Computed values

| crystal | symmetry | system | theory | remark | result |
|---|---|---|---|---|---|
| CsO₃Br | R3m | (112̄0) surface, 16.1-Å-thick slab | LDA | doubtful: it includes the strain energy of another functional's geometry | surface energy per unit area 0.23 J/m2 |
| In₃ScY₂Se₆ | C2/m | (010) surface, 18.0-Å-thick slab | HISS | - | calculated energy gap 1.28 eV |
| Sc2Ir5P2 | P4/mmm | neutral Ir vacancy (14-fold site), 36-atom cell, from the pure elements | r2SCAN | - | defect formation enthalpy ΔHf 1.74 eV |
| NiCs₂BrCl₅ | I4mm | - | WC | - | calculated largest energy gap near the Fermi level 4.529 eV; calculated occupied-unoccupied gap 0.465 eV |
| Rh₃Ru | I4/mmm | - | PBEsol | without LO-TO splitting | highest-frequency Γ mode without LO–TO splitting 223 1/cm |
| InIr₄Se₈ | I4̄m2 | substitutional rhodium on the iridium site (Rh_Ir), 1 out of 8 | r2SCAN | - | a 7.518 Å; c-axis length 10.61 Å; average distance from the dopant site to its 6 nearest neighbors 2.514 Å; volumetric strain based on volume per atom -0.197 % |
| Hf₂Ge | I4/mcm | (101) surface, 10.2-Å-thick slab | HSE03 | - | density of electronic states g(E) within roughly 0.2 eV on either side of the Fermi level 0.439 states/eV per atom |
| Ta₃B₄ | Immm | substitutional tungsten on the tantalum site (W_Ta) (7-fold site), 1 out of 15 | HSE06 | - | density of electronic states g(E) within roughly 0.4 eV on either side of the Fermi level 0.242 states/eV per atom |
| V₄Co₃CaO₁₂ | Im3̄ | neutral vanadium vacancy (Vac_V), 40-atom supercell | PBEsol | - | density of electronic states g(E) within roughly 0.4 eV on either side of the Fermi level 0.698 states/eV per atom; spin polarisation near the Fermi level -36.21 %; net μ_spin per cell 13.75 Bohr magnetons; maximum site-projected spin moment 1.406 Bohr magnetons |
| SnBr₂ | P6₃/m | - | r2SCAN | - | V/N 34.1 Å³ per atom |
| Zn₈Ir₄La | C2/m | - | r2SCAN | - | density of electronic states g(E) within roughly 0.4 eV on either side of the Fermi level 0.391 states/eV per atom |
| Ga₂Sr₃As₄ | C2/c | neutral arsenic vacancy (V_As) (site 2 of 2), 36-atom supercell | GW (G0W0@r2SCAN) | doubtful | calculated largest energy gap near the Fermi level 0.414 eV |
| Sn₂AuZr₆ | P31m | neutral gold-on-zirconium antisite (Au_Zr) (13-fold site), 27-atom supercell | HSE06 | - | density of electronic states g(E) within roughly 0.4 eV on either side of the Fermi level 0.673 states/eV per atom |
| Mo₂TaSe₂Te₄ | P3m1 | neutral tellurium vacancy (V_Te) (site 4 of 4), 36-atom supercell | optB88-vdW | doubtful: the cells may differ in a second way, such as a distortion that only some of them made, so their differences needn't come from the stated change | density of electronic states g(E) within roughly 0.4 eV on either side of the Fermi level 0.464 states/eV per atom |
| Au₄Si | I4̄2m | (110) surface, 15.9-Å-thick slab | HSEsol | - | E_vac − EF 4.50 eV |
| CsCl-type InRh | Pm3̄m | - | GAM | - | density of electronic states g(E) within roughly 0.4 eV on either side of the Fermi level 0.514 states/eV per atom |
| PbHfO3 | R-3 | (11-20) surface, 11.0 Å film | r2SCAN | - | electron affinity 2.40 eV |
| ZnHg₂STe₂ | I4̄m2 | (100) surface, 6.5-Å-thick slab | HSEsol | - | calculated energy gap 1.40 eV |
| GaY₈Sb₃Te₄ | R3̄m | substitutional lead on the antimony site (Pb_Sb), 1 out of 6 | PBEsol | - | density of electronic states g(E) within roughly 0.4 eV on either side of the Fermi level 0.319 states/eV per atom |
| Mo₂Nb₄SiGe₃ | Amm2 | - | vdW-DF2 | - | V/N 17.3 Å³ per atom |
| NaK₂SbCl₆ | R3 | - | LDA | - | calculated largest energy gap near the Fermi level 3.177 eV; calculated occupied-unoccupied gap 3.177 eV |
| ST12 Ge | - | (100) surface, 8.9 Å slab, dangling bonds saturated with H | LAK | - | electron affinity 3.51 eV |
| Sc₆C₂Bi₃ | I4/mmm | (101) surface, 13.0-Å-thick slab | r2SCAN+SOC | - | E_vac − EF 3.17 eV |
| Rb2PdH6 | Fm-3m | Sr substituting for Rb, 1 in 8 | PBEsol | doubtful | net μ_spin per cell 0.087 Bohr magnetons; maximum site-projected spin moment 0.004 Bohr magnetons |
| Ru₂Mo₄NbTi | R3̄m | (112̄0) surface, 11.0-Å-thick slab | HISS | doubtful: it includes the strain energy of another functional's geometry | surface energy per unit area 2.80 J/m2 |
| Al₂Ga₄AsSb₅ | C2 | (100) surface, 19.2-Å-thick slab | HSE12s | - | calculated energy gap 1.09 eV |
| CdPb₄Se₂STe₂ | Cm | - | HSE06 | - | calculated energy gap 1.04 eV |
| GaAlFe₆B | P6̄ | - | PBEsol | - | enthalpy of formation -0.21 eV/atom |
| Ag₄Pd₅ | I4/mmm | (100) surface, 16.8-Å-thick slab | r2SCAN | - | surface energy per unit area 1.59 J/m2 |
| Ga₄In₂Te₅Se | - | substitutional antimony on the tellurium site (Sb_Te) (site 3 of 5) in a sheet, 1 out of 15 | r2SCAN | doubtful | substitution energy 1.62 eV |
| Al₃RhIr₂Zr₃ | P6̄2m | (101̄0) surface, 12.2-Å-thick slab | HSE06 | doubtful: it includes the strain energy of another functional's geometry | surface energy per unit area 2.25 J/m2 |
| YPd3Al2 | P63/mmc | neutral Al vacancy, 36-atom cell, from the pure elements | optPBE-vdW | doubtful: it includes the strain energy of another functional's geometry | defect formation enthalpy ΔHf 2.02 eV |